{"compound": "La-doped layered hexagonal Zn0.67Mg0.33O with charge-compensating cation vacancies (La on 8.33%, vacancies on 4.17% of cation sites), layers held flat", "system": "zero stress, one Zn26Mg16La4O48 special quasirandom structure (SQS)", "method": "r²SCAN+rVV10", "effective coordination number of O": 4.3, "mean bond length at O sites [Å]": 2.053}